Calculated properties

cubic Mo (space group Im$\bar{3}$m, cubic), Y dissolved by PBEsol on r2SCAN geometries (remark: the same calculation in r2SCAN missed its lab check on differences between solutes) → equilibrium vacancy-mechanism diffusion activation energy Q, measured from its lowest-energy site 4.01 eV
free pair of neutral osmium and mercury atoms, lowest state found, head-on (180° c.m. scattering), c.m. energies by scalar-relativistic ωB97M-V (remark: not checked against measurements; lacks spin-orbit coupling, which matters here) → closest-approach distance at 1 eV 2.309 Å, closest-approach distance at 3 eV 2.106 Å, closest-approach distance at 10 eV 1.842 Å, closest-approach distance at 30 eV 1.574 Å, closest-approach distance at 100 eV 1.276 Å
the reaction HF* + O* → OH* + F* on Pt(111) by harmonic transition-state theory on RPBE//rev-vdW-DF2 → log10(k$_f$/s⁻¹) at 200 °C, per site at unit coverages 4.0, log10(k$_f$/s⁻¹) at 300 °C, per site at unit coverages 5.3, log10(k$_f$/s⁻¹) at 400 °C, per site at unit coverages 6.2
(2×1)-reconstructed Ge(100) surface with each dimer atom capped by a single H, etch step (*Ge)2(*GeH)GeH + HCl(g) → (*Ge)2GeHCl + *GeH2 (HCl breaking the Ge-Ge dimer bond), in-plane cell area of 1.28 nm² by RPBE//r2SCAN+rVV10 (remark: not checked against measurements) → adsorption energy ΔE$_{ads}$ of the unreacted species (more negative = more strongly bound) 0.15 eV
α-Al$_2$O$_3$ (space group R$\bar{3}$c, rhombohedral), vacancy–Mg defect pair ($\mathrm{V_{Al}}$–$\mathrm{Mg_{Al}}$), global-minimum configuration found for each charge state by r2SCAN (remark: the pair may not be bound; not checked against measurements) → relaxation volume in charge state -2 with the Fermi level at the valence band maximum 9.0 Å^3, trace of the relaxation volume tensor for q = -2, E$_F$ at the CBM -6.9 Å^3
(110) NiF$_2$ surface, reaction Ni(TMEDA)* + 2 F* → Ni vacancy + NiF2(TMEDA)(g) (TMEDA = tetramethylethylenediamine) at a top Ni atom (originally bonded to 5 F), cell area 1.20 nm² by HSE06-D3(BJ)//r2SCAN+rVV10 (remark: not checked against measurements; another spin state is close in energy) → desorption energy of the volatile etch product 5.68 eV
a-GaZnO (Ga:Zn = 2:1), Ga atom (neighbours O at 1.82, 1.84, 1.88 and 1.89 Å; nearest metal Ga at 2.94 Å; 4.28 Å from the defect) at an O vacancy holding one H (charge 0; as H on metal; the missing O was bonded to 2 Ga and 1 Zn; nearest metals Ga at 1.8 Å, Ga at 2.0 Å, Zn at 2.4 Å, Ga at 3.6 Å and Ga at 3.6 Å) by LAK on r2SCAN geometries (remark: a learned potential made the glass; it may ionize in a larger cell; this form is never the stable one in HSE06) → local s spin magnetization inside the PAW sphere 0.005 electrons, p-orbital spin population in the atom's PAW sphere 0.004 electrons, d contribution to the atomic spin moment inside the PAW sphere 0.001 electrons
polar orthorhombic (Pca21) ZrO2 with La on 6.25% of the cation sites and compensating vacancies on 1.56% of the O sites, (111) film at -1% biaxial strain, one quasi-random Zr30La2O63 cell, uniform polarization reversal with the polar and spacer layers swapping roles by r2SCAN+rVV10 (remark: this method missed its lab check; real films switch at far lower fields) → intrinsic switching field from the maximum slope of the energy path, forward 6.3 MV/cm, intrinsic coercive field from the maximum slope of the switching path, backward 3.1 MV/cm
Σ5 (210)[001] symmetric tilt coincidence-site-lattice boundary in CsCl-type NiAl with Mn occupying the Ni site, areal solute density 1/0.73 nm⁻² by RPBE (remark: not checked against measurements) → Rice-Wang change in cleavage work per impurity atom (negative when embrittling), impurity at its minimum-energy site on either cleaved surface -0.52 eV
α-cristobalite SiO$_2$(101) with a single-silanol density of 4.9 nm⁻², band of the Hf-O stretch of O bonded to Hf (one mode per cell) at the reacting site after the step O-HfCl3* + O → O-HfOCl2* + Cl (earlier: HfCl4 binds at O-H and loses Cl as HCl), simulation cell of 1.6 nm² by PBEsol (remark: not checked against measurements; the product may have lower forms) → integrated IR absorption intensity per cell, polarised along the surface normal 8.9 km/mol
bixbyite In2O3 (space group Ia-3), N on O's site next to Si on In's site, charge +4, C1 symmetry, local vibrational mode: the 6th highest of 6 found about its light atoms by r2SCAN (remark: its lab check passed, but had no case like this; the defect has a further local mode, which wasn't calculated; may lie within the host's longitudinal optical band) → isotopic shift Δν in the harmonic approximation (³⁰Si relative to ²⁸Si at the Si atom of the defect) -3.7 cm⁻¹, Δω$_{harm}$ (¹⁴N → ¹⁵N at the defect N) -6.2 cm⁻¹, harmonic isotopic shift on replacing ¹⁶O with ¹⁸O at a site 1.49 Å from the defect's N -6.6 cm⁻¹
product-side complex on the gas-phase ligand-exchange pathway from InH$_2$(CH$_3$) + BH$_3$ to InH$_3$ + BH$_2$CH$_3$, multiplicity = 1 by PBE0-D3(BJ)//ωB97X-D3(BJ) (remark: not checked against measurements) → 298 K enthalpy referenced to the isolated reactants -154.5 kJ mol⁻¹
SiH$_2$Cl$_2$* → SiHCl$_2$* + H* elementary reaction on Si-terminated MnP-type RhSi ((011) facet, axes b < a < c) with an F precoverage of 10.1 per nm², A = 1.58 nm² by r2SCAN+rVV10//rev-vdW-DF2 (remark: the same calculation in rev-vdW-DF2 missed its lab check on clean surfaces' barriers; the surface itself rearranges; the layer rearranges into a lower form than its reference; the layer has a lower arrangement that the search missed; counts from the reactant's rearranged layer; may include a further rebuilding of the surface) → activation energy from the adsorbed reactant 0.02 eV
hydroxylated monoclinic HfO$_2$($\bar{1}$11) with terminal and bridging OH densities of 2.3 and 2.3 nm⁻² respectively, band of the antisymmetric Si-Cl stretch of Cl bonded to Hf and Si (one mode per cell) at the reacting site after the step O-H* + Si(nPr)Cl3 → O-Si(nPr)Cl2* + HCl, simulation cell of 1.3 nm² by rev-vdW-DF2 (remark: the product may have lower forms) → average bond length for the stretching mode 2.265 Å
a-GaZnO (Ga:Zn = 5:1), Ga atom (with a share of the trapped electrons; neighbours O at 1.90, 1.95 and 1.96 Å; nearest metal Ga at 2.57 Å; 1.74 Å from the defect) at an O vacancy holding one H (charge -1; as H on metal; the missing O was bonded to 3 Ga; nearest metals Ga at 1.6 Å, Ga at 1.7 Å, Ga at 2.2 Å, Ga at 3.2 Å and Ga at 3.3 Å) by r2SCAN ΔSCF (remark: not checked against measurements; a learned potential made the glass; metals trap two of the electrons; without the cell's charged background, about 0.2 eV higher per unit of positive charge) → Ga 2p core-level binding energy shift relative to the Ga average in the defect-free film -0.47 eV
coherent epitaxial Si$_{0.5}$Ge$_{0.5}$ film on Si(001), Si atom (bonded to 3 Si at 2.35 to 2.42 Å; 3.5 Å from the defect's centre; 3.4 Å into the Si from the interface) at a Si vacancy (charge -2; 3.4 Å into the Si from the interface) in a stack by HSE06 ΔSCF (remark: atoms' shifts narrowly missed their lab check; one small model of the interface; the frozen core made Si's shifts 12% too large in test molecules; includes this model's interface dipole) → Si 2p core-level shift (CLS) from the mean binding energy inside the Si$_{0.5}$Ge$_{0.5}$ in the absence of the defect -0.91 eV
β-Si$_3$N$_4$ (10$\bar{1}$0) surface without adsorbates, C atom (in C2H5; bonded to 2 H and C, and to Si of the surface) of reacted ZnEt2 (split into C2H5Zn (on N) and C2H5 (on Si)), θ = 0.76 nm⁻² by PBEsol ΔSCF on r2SCAN+rVV10 geometries (remark: its lab check passed, but had no case like this; other products may be lower) → C 1s BE (vs. E$_{vac}$ of the adsorbate-free surface, one-point calibration to experiment) 289.97 eV
low-density amorphous InGaZnO$_4$ (5.53 g/cm³), O atom (neighbours Zn at 1.96 Å (which has 4 O), In at 2.05 Å (6 O), In at 2.07 Å (6 O)), pristine structure from quench run 8, 1 eV line broadening, absolute energy scale set by the measured peak of ZnO by r2SCAN with a full core hole (remark: such values missed their lab check; a learned potential made the glass) → oxygen K-edge XAS onset (0.25 Mb cross-section threshold) 531.29 eV, spectral centroid E$_c$ of the oxygen K-edge absorption in the range 528 to 548 eV 538.30 eV, O K-edge XAS peak position (1st of 3 peaks) 533.6 eV, O K-edge NEXAFS peak energy (2nd peak out of 3) 538.2 eV, O K-edge photoabsorption peak location (no. 3 of 3) 540.4 eV
[Sr(C$_4$H$_4$O$_6$)(H$_2$O)$_6$] (solvent: water), dodecahedral, singlet, ligand bound by 2 carboxyl O, protonated at alcohol O ×2; ligand, in any protonation state: L-tartrate by ωB97M-V/SMD//B3LYP-D4 with 12 explicit outer waters → summed IAO partial charge of the outer waters 0.12 e
cubic Co (space group Fm$\bar{3}$m, cubic), tin as a solute on the (111) face, hcp-site tin adatoms on the 11.3 Å wide terraces of non-reconstructed vicinal (332), spaced 7.3 Å apart parallel to the close-packed B step with triangular microfacets by PBEsol → z − z(unrelaxed terrace) 2.06 Å, nearest Sn–Co separation 2.56 Å
a-InGaO (In:Ga = 1:5), hydroxyl's H at interstitial H (charge -1; with two electrons trapped on metals) by r2SCAN (remark: such values missed their lab check, which had only other elements; a learned potential made the glass; some sites may ionize in a larger cell; some sites aren't minima in HSE06; most sites include a lasting rearrangement of the glass; most sites are probably less stable than at charge +1) → mean magnitude of the ²H quadrupolar coupling constant C_Q over 33 sites 0.248 MHz, ²H C_Q magnitude (min. of 33 sites) 0.153 MHz, upper end of the range of ²H C_Q magnitudes at 33 sites 0.309 MHz, spread (1 s.d.) in the absolute value of the nuclear quadrupole coupling constant C_Q of ²H among 33 sites 0.040 MHz, ²H quadrupole coupling constant magnitude C_Q averaged over the 11 sites where the parent O is coordinated by 2 Ga 0.239 MHz, ²H quadrupole coupling constant magnitude C_Q averaged over the 4 sites where the parent O is coordinated by 3 Ga 0.268 MHz
aqueous conversion of [Mn(C6H4O2)2(H2O)]²⁻ (distorted trigonal bipyramidal, sextet, ligand bound by 4 phenolic O) to [Mn(C6H4O2)2]²⁻ (tetrahedral, sextet, ligand bound by 4 phenolic O), balanced by liquid water; ligand, in any protonation state: catecholate by LC-ωPBE-D3(BJ)/SMD//B3LYP-D4 with no outer waters (remark: not checked against measurements) → ΔG°(25 °C) -11.6 kJ mol⁻¹
a-InZnO (In:Zn = 1:5), O atom (bonded to 4 Zn; 3.09 Å from the defect) at interstitial H (charge -1; as H on metal; nearest metals Zn at 1.6 Å, Zn at 1.7 Å, Zn at 2.9 Å, Zn at 3.2 Å and Zn at 3.2 Å) by r2SCAN (remark: such values missed their lab check; a learned potential made the glass; usually not the lowest form at this charge; includes a lasting rearrangement of the glass) → C_Q(¹⁷O) 2.82 MHz, η$_Q$ 0.33
(2×1)-reconstructed Si(100) surface with one Si–NH$_2$ and one Si–H per dimer, all Si–NH$_2$ on the same side of the row, Al atom (bonded to 3 C, and to N of the surface) of intact adsorbed AlMe3, θ = 0.85 nm⁻² by PBEsol ΔSCF on r2SCAN+rVV10 geometries (remark: its lab check passed, but had no case like this; its calibration, in a metal, may not carry over) → Al 2p3/2 BE (vs. E$_{vac}$ of the adsorbate-free surface, one-point calibration to experiment) 76.14 eV